Computed values

Within PBE barriers and bonds in kinetic Monte Carlo, Pd/Pd(100) at −2% strain, 358 K and 0.001 ML/s is found to have a log10 of the islands per cm² of 12.23 and a seed left bare at 1 ML of 13.6 %.